transition-state theory on optB88-vdW//r2SCAN+rVV10 predicts that dimethylbis(methylcyclopentadienyl)hafnium adsorbed on a full inhibitor layer of aniline (bound by aniline + OH* → C6H6N* + H2O; 4.2 per nm²), less one molecule per cell, on non-crystalline HfO2 with 6.7 surface OH groups per square nanometer (in-plane cell area 1.19 nm²) (remark: not checked against measurements; one patch of a glass that a learned potential made; with estimated vibrations) has an activation energy of non-dissociative desorption at 250 °C (Arrhenius) of 0.93 eV, a base-10 logarithm of the rate constant for desorption of the intact molecule in s⁻¹ at 150 °C of 7.2, a base-10 logarithm of the rate constant for desorption of the intact molecule in s⁻¹ at 250 °C of 9.4 and a base-10 logarithm of the rate constant for desorption of the intact molecule in s⁻¹ at 350 °C of 10.8.

transition-state theory on r2SCAN+rVV10 predicts that bis(ethylcyclopentadienyl)ruthenium adsorbed on a full inhibitor layer of dichlorodimethylsilane (bound by SiMe2Cl2 + H* → SiC2H6Cl* + HCl; 2.6 per nm²), less one molecule per cell, on amorphous Si3N4 with 4.3 NH2 and 4.3 NH per nm² (1.16 nm² cell) (remark: not checked against measurements; one patch of a glass that a learned potential made; the slab has a lower form; with estimated vibrations) has an activation energy of non-dissociative desorption at 250 °C (Arrhenius) of 0.81 eV, a log10 of the attempt frequency for molecular desorption in s⁻¹ at 250 °C of 18.2, a base-10 logarithm of the rate constant for desorption of the intact molecule in s⁻¹ at 150 °C of 8.5, a base-10 logarithm of the rate constant for desorption of the intact molecule in s⁻¹ at 250 °C of 10.4 and a base-10 logarithm of the rate constant for desorption of the intact molecule in s⁻¹ at 350 °C of 11.7.

transition-state theory on optB88-vdW//r2SCAN+rVV10 gives WCl5 adsorbed on bare Ru(0001) surface (in-plane cell area 1.01 nm²) (remark: not checked against measurements) an activation energy of non-dissociative desorption at 250 °C (Arrhenius) of 4.48 eV, a base-10 logarithm of the rate constant for desorption of the intact molecule in s⁻¹ at 150 °C of -34.8, a base-10 logarithm of the rate constant for desorption of the intact molecule in s⁻¹ at 250 °C of -24.5, a base-10 logarithm of the rate constant for desorption of the intact molecule in s⁻¹ at 350 °C of -17.6 and a base-10 logarithm of the rate constant for desorption of the intact molecule in s⁻¹ at 450 °C of -12.7.

transition-state theory on optB88-vdW//r2SCAN+rVV10 predicts that 1-octanethiol adsorbed on bare W(110) surface (in-plane cell area 1.48 nm²) (remark: not checked against measurements) has an activation energy of non-dissociative desorption at 250 °C (Arrhenius) of 2.28 eV, a base-10 logarithm of the rate constant for desorption of the intact molecule in s⁻¹ at 150 °C of -7.1, a base-10 logarithm of the rate constant for desorption of the intact molecule in s⁻¹ at 250 °C of -1.8, a base-10 logarithm of the rate constant for desorption of the intact molecule in s⁻¹ at 350 °C of 1.7 and a base-10 logarithm of the rate constant for desorption of the intact molecule in s⁻¹ at 450 °C of 4.2.

transition-state theory on optB88-vdW//r2SCAN+rVV10 predicts that MoO2Cl2 adsorbed on a full inhibitor layer of 1,2,4-triazole (bound by triazole + OH* → C2H2N3* + H2O; 2.7 per nm²), less one molecule per cell, on amorphous Al2O3 with 7.2 OH per nm² (1.11 nm² cell) (remark: not checked against measurements; one patch of a glass that a learned potential made; the slab has a lower form; with estimated vibrations) has an activation energy of non-dissociative desorption at 400 °C (Arrhenius) of 1.46 eV, a base-10 logarithm of the rate constant for desorption of the intact molecule in s⁻¹ at 250 °C of 2.9, a base-10 logarithm of the rate constant for desorption of the intact molecule in s⁻¹ at 400 °C of 6.1 and a base-10 logarithm of the rate constant for desorption of the intact molecule in s⁻¹ at 550 °C of 8.1.

transition-state theory on ωB97M-V//r2SCAN+rVV10 predicts that (dimethylamino)dimethyl(octyl)silane adsorbed on model SiOCH: methylated a-SiO2, 2.8 Si-CH3 nm⁻², 1.4 OH nm⁻² (in-plane cell area 2.90 nm²) (remark: not checked against measurements; one patch of a glass that a learned potential made; the slab may have a lower form) has an activation energy of non-dissociative desorption at 250 °C (Arrhenius) of 1.07 eV, a base-10 logarithm of the rate constant for desorption of the intact molecule in s⁻¹ at 150 °C of 8.2, a base-10 logarithm of the rate constant for desorption of the intact molecule in s⁻¹ at 250 °C of 10.7 and a base-10 logarithm of the rate constant for desorption of the intact molecule in s⁻¹ at 350 °C of 12.3.

transition-state theory on rev-vdW-DF2//r2SCAN+rVV10 predicts that ethanol adsorbed on TiN(111) covered by a complete O layer continuing the N sublattice, with H on one third of the O atoms (in-plane cell area 0.93 nm²) (remark: not checked against measurements) has an activation energy of non-dissociative desorption at 250 °C (Arrhenius) of 0.65 eV, a base-10 logarithm of the rate constant for desorption of the intact molecule in s⁻¹ at 150 °C of 9.0, a base-10 logarithm of the rate constant for desorption of the intact molecule in s⁻¹ at 250 °C of 10.5, a base-10 logarithm of the rate constant for desorption of the intact molecule in s⁻¹ at 350 °C of 11.5 and a base-10 logarithm of the rate constant for desorption of the intact molecule in s⁻¹ at 450 °C of 12.2.

transition-state theory on rev-vdW-DF2//r2SCAN+rVV10 gives bis(cyclopentadienyl)dihydridomolybdenum adsorbed on bare Cu(111) surface (in-plane cell area 0.88 nm²) (remark: this method missed its lab check on desorption) an activation energy of non-dissociative desorption at 250 °C (Arrhenius) of 1.05 eV, a base-10 logarithm of the rate constant for desorption of the intact molecule in s⁻¹ at 150 °C of 4.7, a base-10 logarithm of the rate constant for desorption of the intact molecule in s⁻¹ at 250 °C of 7.1, a base-10 logarithm of the rate constant for desorption of the intact molecule in s⁻¹ at 350 °C of 8.7 and a base-10 logarithm of the rate constant for desorption of the intact molecule in s⁻¹ at 450 °C of 9.8.

transition-state theory on rev-vdW-DF2//r2SCAN+rVV10 gives MoO2Cl2 adsorbed on a full inhibitor layer of butylphosphonic acid (bound by BuPO3H2 → PC4H10O3* + ½ H2; 5.9 per nm²) on bare Mo(110) surface (in-plane cell area 1.54 nm²) (remark: not checked against measurements; the adsorbed precursor is ionized, so this holds only at about one per cell; with estimated vibrations) an activation energy of non-dissociative desorption at 400 °C (Arrhenius) of 0.50 eV, a base-10 logarithm of the rate constant for desorption of the intact molecule in s⁻¹ at 250 °C of 11.5 and a base-10 logarithm of the rate constant for desorption of the intact molecule in s⁻¹ at 400 °C of 12.7.